Computed values

hydroxylated monoclinic HfO2(001), with 7.6 bridging OH per nm², reaction O-H* + Ta(NMe2)5 → O-Ta(NMe2)4* + HNMe2 (first ligand exchange), 1.06 nm² cell
functional: r²SCAN+rVV10
ΔZPE_ads before reaction: 0.00 eV
ΔZPE of reaction (separated reactants → separated products): -0.02 eV

germanium (100)-(2×1) with a single hydrogen on each dimer atom, etch step (*Ge)2GeI2 + I(g) → (*Ge)GeI3 + *Ge• (I• breaking the Ge-Ge back bond; once the site has reacted with 1 HI), 1.28 nm² cell
functional: r²SCAN+rVV10
remark: without the halogen atom's spin-orbit coupling
zero-point energy correction to the pre-reaction adsorption energy: 0.01 eV
ZPE(product) − ZPE(separated reactants): 0.01 eV

β-Si₃N₄(0001) surface with 6.0 NH₂/nm² and 6.0 NH/nm², reaction N-SiH(NMe2)2* + NH2 → N-SiH(NMe2)(NMeCH2)* + NH3 (hydrogen abstraction by a radical; following N-H* + SiH(NMe2)3 → N-SiH(NMe2)2* + HNMe2; the grafted Si is bonded to one NH of the surface), 1.50 nm² cell
functional: r²SCAN+rVV10
remark: no other adsorption site was searched
ZPE correction to E_ads (before reaction): 0.05 eV

Si0.5Ge0.5(100), with OH on each dimer's Si and H on its Ge, on alternate sides of the row, etch step (*GeH)(*Si)2Si(OH) + HBr(g) → (*GeH)(*Si)SiBr(OH) + *SiH (HBr breaking the Si-Si back bond), at a site where one Si atom starts bonded to O at 1.66, Si at 2.35, Si at 2.37, Ge at 2.47 Å, 1.22 nm² cell
functional: r²SCAN+rVV10
remark: one random arrangement of the alloy
zero-point energy correction to the pre-reaction adsorption energy: 0.05 eV

α-cristobalite SiO2(101) with 4.9 single silanols per nm², reaction O-MoCl4* + H2O2 → O-MoCl3(OOH)* + HCl (co-reactant's ligand exchange; following O-H* + MoCl5 → O-MoCl4* + HCl; the grafted Mo is bonded to one O of the surface), 1.63 nm² cell
functional: r²SCAN+rVV10
ΔZPE_ads before reaction: 0.10 eV

GaN(0001), with OH on three in four of the top Ga atoms and H2O on the rest, reaction O-H* + ZnEt2 → O-ZnEt* + C2H6 (first ligand exchange), 1.05 nm² cell
functional: r²SCAN+rVV10
remark: the polar slab has an unscreened field
ΔZPE_ads before reaction: 0.01 eV

bare (10-10) facet of AlN, etch step *AlCl2 + Cl2(g) → *AlCl2-Cl + Cl (on 1 Al and 1 N), where Cl is shared with Al (Cl2 splitting its Cl-Cl bond; once the site has reacted with 2 Cl2), 0.93 nm² cell
functional: r²SCAN+rVV10
zero-point energy correction to the pre-reaction adsorption energy: 0.03 eV

slab of Si(110) whose top-layer atoms are each capped with one H, etch step F2(g) → F (on a further Si and its neighbour Si) + F (on the site's own Si), with the surface's Si-Si parted (the first reaction of F2 near the Si-Si chain bond of (*Si)(*SiH)SiF2; once the site has reacted with 1 HF), 1.25 nm² cell
functional: r²SCAN+rVV10
ZPE correction to E_ads (before reaction): 0.01 eV
ZPE(product) − ZPE(separated reactants): 0.08 eV

bare (111) facet of CuO, ligand transfer O* + Hacac → O-H* + acac*, which hands acac to a top Cu atom (originally bonded to 3 O), 1.39 nm² cell
functional: r²SCAN+rVV10
remark: r2SCAN+rVV10 distorts this crystal's cell
zero-point energy correction to the pre-reaction adsorption energy: 0.01 eV
ZPE(product) − ZPE(separated reactants): 0.00 eV

bare α-Al2O3(0001), reaction SiH2(NEt2)2 → SiH2(NEt2)* + NEt2* (dissociative adsorption), 1.37 nm² cell
functional: r²SCAN+rVV10
ZPE correction to E_ads (before reaction): 0.04 eV
ΔZPE_rxn (separated reactants → product): 0.01 eV